compound; symmetry; functional; density [g/cc]
BaCo4SnO7; I-4; PBE+U; 5.80